DFT results

When the calcium hafnium zirconium oxide Ca2HfZrO6 (C2/m, #12) is calculated with optB88-vdW, the hole mass (harmonic mean over directions) is 0.951 m_e.
We ran PBEsol on the strontium lead tin telluride SrPb2SnTe4 (P4/mmm, #123) and found that its hole mass (harmonic mean over directions) is 0.135 m_e, its shear modulus (Hill average) is 23.95 GPa, its Young's modulus (Hill average) is 60.42 GPa, its elastic constant C11 is 77.04 GPa and its elastic constant C12 is 46.10 GPa.
We ran LDA on the aluminum tin telluride Al2SnTe (I-42d, #122) and found that its hole mass (harmonic mean over directions) is 0.166 m_e, its shear modulus (Hill average) is 26.50 GPa, its Young's modulus (Hill average) is 67.23 GPa, its elastic constant C11 is 72.37 GPa and its elastic constant C12 is 37.69 GPa.
When Cs4TeSe (P4/mmm, #123) is calculated with vdW-DF3-opt2 (remark: doubtful), the hole mass (harmonic mean over directions) is 1.927 m_e.
When NaRhTe2 (P-3m1) is calculated with r²SCAN, the hole mass (harmonic mean over directions) is 0.597 m_e.
We ran r2SCAN+D3(BJ) on Bi4Te3S3 (Pmn2_1, #31) and found that its hole mass (harmonic mean over directions) is 0.651 m_e, its highest zone-centre vibration of the computed cell is 279.6 cm⁻¹ and its energy of mixing from Bi2S3 and Bi2Te3 in the Pnma structure is 55.16 meV/atom.
When Ba3In3Ge2SbO14 (P321, #150) is calculated with r²SCAN (remark: doubtful), the hole mass (harmonic mean over directions) is 4.156 m_e.
When MgCu2SiS2Se2 (C2, #5) is calculated with EV93, the hole mass (harmonic mean over directions) is 0.673 m_e.
When Zn5S2Te3 (I-4m2, #119) is calculated with LDA, the hole mass (harmonic mean over directions) is 0.231 m_e.
We ran r²SCAN on the scandium aluminum nitride ScAl4N5 (I-4m2, #119) (remark: doubtful) and found that its hole mass (harmonic mean over directions) is 1.307 m_e.
We ran rVV10 on TlIn3H4Te4 (P1) and found that its hole mass (harmonic mean over directions) is 2.293 m_e, its shear modulus (Hill average) is 7.31 GPa, its Young's modulus (Hill average) is 18.20 GPa and its Poisson's ratio (Hill average) is 0.244.
We ran MS1 on the potassium zinc gold selenide KZnAuSe2 (Cmme, #67) and found that its hole mass (harmonic mean over directions) is 0.325 m_e.
We ran r²SCAN on NaAgCdGeO4 (I-4, #82) and found that its hole mass (harmonic mean over directions) is 3.313 m_e.
When AlGaO2Cl2 (Pmm2, #25) is calculated with rVV10 (remark: doubtful), the hole mass (harmonic mean over directions) is 1.982 m_e.
We ran optB88-vdW on CsRbPbBrI3 (Imm2, #44) and found that its hole mass (harmonic mean over directions) is 0.327 m_e and its highest zone-centre vibration of the computed cell is 108.8 cm⁻¹.
We ran SCAN+rVV10 on InAl3As2Sb2 (Cm) and found that its hole mass (harmonic mean over directions) is 0.200 m_e.